Computed values

Crystal & Space group & System & Method & Calculated lowest direct bandgap [eV] & experiment \\
\hline
γ-Si3N4 & Fd-3m & - & PBE & 3.37 & band gap 4.8 eV (c (cubic)) \\
BiRbGeS4 & P21/c, monoclinic & on the r2SCAN+rVV10 structure & B3LYP & 3.10 & - \\